| Formula | Symmetry | System | Functional | Remark | Result |
|---|---|---|---|---|---|
| antiperovskite copper palladium nitride | - | S substitutional on N, 1 out of 8 | r2SCAN | - | electronic DOS in a window of about ±0.4 eV centered on the Fermi energy 0.150 states/eV per atom |
| Al8Si18SnSr9 | No. 12 | two solute atoms near each other | r²SCAN+SOC | - | electronic DOS in a window of about ±0.4 eV centered on the Fermi energy 0.187 states/eV per atom |
| Bi5PtSr8 | No. 82 | neutral Pt self-interstitial, 28 atoms/cell | PBEsol | - | electronic DOS in a window of about ±0.4 eV centered on the Fermi energy 0.301 states/eV per atom |
| Fe3Se4 (triiron tetraselenide) | No. 148 | - | N12 | doubtful: the average over energy may be far from the value at the Fermi level itself, and can even change the other way | electronic DOS in a window of about ±0.4 eV centered on the Fermi energy 0.715 states/eV per atom; near-E_F spin polarization 0.36 % |
| Al2Mn2V3 | No. 166 | neutral Al-site vacancy, 28 atoms/cell | r2SCAN | doubtful | electronic DOS in a window of about ±0.4 eV centered on the Fermi energy 0.620 states/eV per atom; maximum local spin moment 3.159 μ_B |
| Ca2Ge4Ir3Ni | No. 21 | - | HSE06 | - | electronic DOS in a window of about ±0.4 eV centered on the Fermi energy 0.431 states/eV per atom |
| Cu3Pt2 | No. 12 | neutral Cu-site vacancy (site 2 of 2), 30 atoms/cell | PBEsol | - | electronic DOS in a window of about ±0.4 eV centered on the Fermi energy 0.672 states/eV per atom |
| Al2In6N5P3 | No. 1 | Ge substitutional on Al (next to 1 N), 1 out of 4 | r2SCAN | - | electronic DOS in a window of about ±0.4 eV centered on the Fermi energy 0.088 states/eV per atom |
| BaMg2PtSi | No. 107 | neutral Si self-interstitial, 25 atoms/cell | optB88-vdW | doubtful: the average over energy may be far from the value at the Fermi level itself, and can even change the other way | electronic DOS in a window of about ±0.4 eV centered on the Fermi energy 0.410 states/eV per atom |
| Ca3MgPd8 | No. 160 | - | HISS | - | electronic DOS in a window of about ±0.4 eV centered on the Fermi energy 0.332 states/eV per atom |
| Sc3Si5 | No. 1 | - | HSE06 | - | electronic DOS in a window of about ±0.4 eV centered on the Fermi energy 0.258 states/eV per atom |
| B2GaTa5 | No. 69 | C substitutional on B, 1 out of 8 | rev-vdW-DF2 | - | electronic DOS in a window of about ±0.4 eV centered on the Fermi energy 0.443 states/eV per atom |
| YCrPt6 | P4/mmm | - | r2SCAN | - | electronic DOS in a window of about ±0.4 eV centered on the Fermi energy 0.937 states/eV per atom; near-E_F spin polarization 35.41 %; maximum local spin moment 3.295 μ_B |
| Al3Ni2SiTaTi | No. 25 | - | PBEsol | - | electronic DOS in a window of about ±0.4 eV centered on the Fermi energy 0.675 states/eV per atom; Hill shear modulus 56.74 GPa; Hill Young's modulus E_H 151.8 GPa; Γ-point frequency of the computational cell's topmost phonon branch 436.8 1/cm; Poisson's ratio from the Hill-averaged bulk and shear moduli 0.338; longitudinal sound velocity v_l (polycrystalline) 5.845 km s⁻¹ |
| ordered Zr1.25Ti0.75N | No. 25 | neutral O interstitial defect, 36 atoms/cell | HSEsol | - | electronic DOS in a window of about ±0.4 eV centered on the Fermi energy 0.359 states/eV per atom |
| Ag6Ba2Sr | No. 162 | neutral H interstitial defect, 27 atoms/cell | r2SCAN | - | electronic DOS in a window of about ±0.4 eV centered on the Fermi energy 0.367 states/eV per atom |